monoclinic Si$_{5}$Ge$_{3}$ [Cm] by GFN1-xTB (tight binding) => energy of mixing from Si and Ge in the C2/m structure -71.18 meV/atom
monoclinic Si$_{3}$Ge$_{5}$ [Cm] by MACE-MPA-0 (machine-learned potential) => energy of mixing from Si and Ge in the C2/m structure 9.344 meV/atom